Computed values

According to r²SCAN, La2Ir3Al9 in Cmcm has a nearest neighbours (Ir–Al) of 2.61 Å and a nearest neighbours (La–Al) of 3.10 Å.
At the r²SCAN level, tetragonal RuRh3 in P4/mmm shows a nearest neighbours (Ru–Rh) of 2.66 Å and a nearest neighbours (Rh–Rh) of 2.68 Å.
At the r²SCAN level, double perovskite Sr2CaOsO6 shows a nearest neighbours (Os–O) of 1.91 Å, a nearest neighbours (Ca–O) of 2.26 Å and a nearest neighbours (Sr–O) of 2.52 Å.
At the r²SCAN level, monoclinic Mg3CuGa3 in C2/m shows a nearest neighbours (Cu–Ga) of 2.40 Å, a nearest neighbours (Ga–Ga) of 2.51 Å, a nearest neighbours (Mg–Ga) of 2.73 Å and a nearest neighbours (Mg–Cu) of 2.83 Å.
At the r²SCAN level, tetragonal LaCo8Si5 in I4/mcm shows a nearest neighbours (Co–Co) of 2.31 Å, a nearest neighbours (Co–Si) of 2.31 Å and a nearest neighbours (La–Si) of 3.18 Å.
At the r²SCAN level, monoclinic Zr3Ti2Al4 in C2/m shows a nearest neighbours (Ti–Al) of 2.65 Å, a nearest neighbours (Al–Al) of 2.66 Å and a nearest neighbours (Zr–Al) of 2.93 Å.
According to r²SCAN, rhombohedral Li4DyY3S8 in R-3m has a nearest neighbours (Dy–S) of 2.73 Å, a nearest neighbours (Li–S) of 2.73 Å and a nearest neighbours (Y–S) of 2.73 Å.
According to r²SCAN, tetragonal BaLaIn in P4/nmm has a nearest neighbours (La–In) of 3.33 Å and a nearest neighbours (Ba–In) of 3.51 Å.
According to r2SCAN+rVV10, monoclinic CsRbSnSe2S in C2/m has a nearest neighbours (Sn–Se) of 2.46 Å, a nearest neighbours (Sn–S) of 2.49 Å, a nearest neighbours (Rb–Se) of 3.33 Å and a nearest neighbours (Cs–Se) of 3.61 Å.
According to r²SCAN, tetragonal Ti2AlSn in P4/mmm has a nearest neighbours (Al–Sn) of 2.90 Å and a nearest neighbours (Ti–Ti) of 2.90 Å.
At the r²SCAN level, orthorhombic Y6Au5 in Immm shows a nearest neighbours (Y–Au) of 3.02 Å.
At the r²SCAN level, tetragonal PuPd2Au4 in I4/mmm shows a nearest neighbours (Pd–Pd) of 2.70 Å, a nearest neighbours (Au–Au) of 2.76 Å and a nearest neighbours (Pu–Au) of 2.99 Å.
According to r2SCAN+rVV10, orthorhombic La6SbP4 in Cmcm has a nearest neighbours (La–P) of 2.87 Å and a nearest neighbours (La–Sb) of 3.23 Å.
At the r²SCAN level, LaNi2Rh in R-3m shows a nearest neighbours (Ni–Ni) of 2.53 Å, a nearest neighbours (Ni–Rh) of 2.53 Å, a nearest neighbours (La–Rh) of 2.92 Å and a nearest neighbours (La–Ni) of 2.94 Å.
At the r²SCAN level, orthorhombic Ti3NbZn4 in Pmmm shows a nearest neighbours (Ti–Zn) of 2.67 Å and a nearest neighbours (Nb–Zn) of 2.72 Å.
At the r2SCAN+rVV10 level, monoclinic K2PbPuSe4 in P2/m shows a nearest neighbours (Pu–Se) of 2.80 Å, a nearest neighbours (Pb–Se) of 3.04 Å and a nearest neighbours (K–Se) of 3.22 Å.
At the r²SCAN level, BaZr4N6 in Cmcm shows a nearest neighbours (Zr–N) of 2.05 Å and a nearest neighbours (Ba–N) of 2.65 Å.
According to r²SCAN, tetragonal CaAu2F8 in P4/mcc has a nearest neighbours (Au–F) of 1.93 Å and a nearest neighbours (Ca–F) of 2.35 Å.
According to r²SCAN, tetragonal ordered LiHg0.2Cd0.8 in P4/mmm has a nearest neighbours (Li–Hg) of 2.81 Å and a nearest neighbours (Li–Cd) of 2.85 Å.
At the r²SCAN level, tetragonal Li4SBr2 in P4122 shows a nearest neighbours (Li–S) of 2.33 Å and a nearest neighbours (Li–Br) of 2.60 Å.
At the r²SCAN level, tetragonal MgPd5Ag4 in P4/mmm shows a nearest neighbours (Mg–Pd) of 2.69 Å and a nearest neighbours (Pd–Ag) of 2.75 Å.
According to r²SCAN, monoclinic Y6SiAs2S3 in C2/m has a nearest neighbours (Y–Si) of 2.80 Å, a nearest neighbours (Y–As) of 2.84 Å and a nearest neighbours (Y–S) of 2.84 Å.
According to r2SCAN+rVV10, triclinic C9H14Br2O2 in P-1 has a nearest neighbours (C–H) of 1.09 Å, a nearest neighbours (C–O) of 1.42 Å and a nearest neighbours (C–Br) of 1.98 Å.
At the r²SCAN level, trigonal CoAuSb2 in P-3m1 shows a nearest neighbours (Co–Sb) of 2.61 Å and a nearest neighbours (Co–Au) of 2.71 Å.